Calculated properties

We ran DFT (r2SCAN) on LaAgOS (No. 129) and found that its nearest neighbours (La–O) is 2.38 Å and its nearest neighbours (Ag–S) is 2.68 Å.
When CaCoO3 (P21/m) is calculated with r2SCAN+U, the nearest neighbours (Co–O) is 1.86 Å and the nearest neighbours (Ca–O) is 2.31 Å.